{"formula": "AlN(0001) with 3/4 ML of F (1 ML = one per top-layer Al atom)", "case": "surface Al atom (bonded to 3 N, and to C of the adsorbate; 1.6 Å below the adsorbate-free surface's top heavy atom) beside reacted InMe3 (split into C2H6In (on Al and F) and CH3 (on Al)), θ = 1.00 nm⁻²", "xc": "PBEsol ΔSCF on r2SCAN+rVV10 geometries", "remark": "its lab check passed, but had no case like this; the slab has an unscreened polarization field; the slab's own field lowers the top's lines by roughly 0.55 eV against the substrate's; other products may be lower", "Al 2p3/2 core-level shift with respect to the substrate line [eV]": -0.85}
{"formula": "clean α-Al2O3(1-102) surface", "case": "surface Al atom (bonded to 5 O, and to Cl of the adsorbate; 0.3 Å below the adsorbate-free surface's top heavy atom) beside intact adsorbed SiMe3Cl, θ = 0.82 nm⁻²", "xc": "HSE06 ΔSCF on r2SCAN+rVV10 geometries", "remark": "its lab check passed, but had no case like this; at best metastable, as a reacted form is lower", "Al 2p3/2 core-level shift with respect to the substrate line [eV]": 0.27}